Computed values

At the DFT-LDA level, Sn3Ti5 in P63/mcm shows a density of states within about 0.4 eV of the Fermi energy of 0.957 states/eV per atom.